Simulation summary

| Crystal | Symmetry | Case | Method | Remark | Result |
|---|---|---|---|---|---|
| rhombohedral CaIn2SrCl6 | R3, No. 146 | - | PET-OMAD-S (machine-learned potential) | - | volume 30.9 Å³ per atom |
| tetragonal RbKCdO2 | I4mm, No. 107 | -3% biaxial strain in the (001) plane | PBEsol+D3(BJ) | - | volume 20.6 Å³ per atom |
| orthorhombic TaWMo4CoIr | Pmm2, No. 25 | - | HSE06 hybrid DFT | - | density of states within about 0.2 eV of the Fermi level 0.648 states/eV per atom; spin polarisation near the Fermi level -7.52 %; largest spin moment on one atom 2.237 μB |
| monoclinic C12H8AgN5O3 | C2, No. 5 | - | HSE06+D3(BJ) | doubtful | mean electron mass 2.90 electron masses |
| tetragonal Nb2Rh2InSb | I-42d, No. 122 | - | r2SCAN meta-GGA | - | volume 19.5 Å³ per atom |
| hexagonal Mg3Y3PtCu2 | P-62m, No. 189 | - | DFT-LDA | - | energy of formation -0.42 eV per atom |
| orthorhombic CoPd3 | Pmmn, No. 59 | spins parallel | AM05 | - | calculated band gap 0.00 eV |
| Hg4ZnSeTe4 | R3m | +1% uniaxial strain along [0001], other dimensions held | r2SCAN meta-GGA | - | energy relative to the unstrained cell 0.673 meV/atom; uniaxial stress, positive in tension 0.723 GPa |
| Mn2B | Fddd | -1.5% biaxial strain in the (100) plane | MACE-MPA-0 (machine-learned potential) | - | energy relative to the unstrained cell 5.988 meV/atom; mean in-plane stress, positive in tension -7.444 GPa |
| ZnSc3AsTe4 | P1 | - | PET-OMAD-S (machine-learned potential) | - | volume 32.0 Å³ per atom |
| monoclinic ZrTaSnS6 | Cm, No. 8 | - | rev-vdW-DF2 | - | volume 21.8 Å³ per atom |
| monoclinic MnPtSi2 | P2_1, No. 4 | spins ferromagnetic | DFT (PBEsol) | - | density of states within about 0.2 eV of the Fermi level 0.312 states/eV per atom; spin polarisation near the Fermi level -37.50 %; largest spin moment on one atom 1.094 μB |
| orthorhombic ZnZrO3 | Pnma, No. 62 | - | B3PW91 | - | calculated smallest direct gap 5.162 eV |
| monoclinic C2N2O6S2 | C2/c, No. 15 | - | TASK | doubtful | mean electron mass 6.31 electron masses |
| rhombohedral Ag3VSSe3 | R3m, No. 160 | - | DFT (PBEsol) | doubtful | static permittivity 7.5 |
| monoclinic Mg3In2P4 | C2/c, No. 15 | at 6 GPa | PET-MAD-S 1.6 (machine-learned potential) | - | volume 20.7 Å³ per atom |
| tetragonal MnFeCo3Ni3 | P4mm, No. 99 | +2.4% biaxial strain in the (001) plane | DFT-LDA | - | density of states within about 0.2 eV of the Fermi level 1.368 states/eV per atom; spin polarisation near the Fermi level 9.34 %; largest spin moment on one atom 2.568 μB |
| FeGe2SeTe2 | Immm | - | DFT (PBEsol) | not the ground state | volume 22.4 Å³ per atom |
| tetragonal ScPtCo2 | P4/mmm, No. 123 | spins up-down-up-down | r2SCAN meta-GGA | doubtful: it relaxed to a cell whose proportions differ from the given one's by over 8% | net moment 0.00 μB per atom |
| rhombohedral Sr2CoGe | R3m, No. 160 | +2% uniaxial strain along [0001] | HSE06 hybrid DFT | - | density of states within about 0.2 eV of the Fermi level 0.785 states/eV per atom |
| cubic Ni3Si | Fm-3m, No. 225 | on the lattice of Mn3Si | HSE06 hybrid DFT | - | density of states within about 0.2 eV of the Fermi level 0.453 states/eV per atom; largest spin moment on one atom 0.046 μB |
| Au5Cu3 | I4mm | - | HSE03 | without LO-TO splitting | top optical phonon 186 cm⁻¹ |
| orthorhombic SnPtS2Te2 | Imm2, No. 44 | -2% uniaxial strain along [010] | HSE06 hybrid DFT | doubtful | calculated smallest direct gap 0.296 eV |
| tetragonal Pb2TiO4 | I4/mmm, No. 139 | - | HSE06 hybrid DFT | - | density 8.939 g/cm³; mean distance to the nearest neighbour 2.129 Å; lattice constant a 3.896 Å; lattice constant c 12.88 Å; mean distance from the Pb site to its first shell of neighbours 2.551 Å |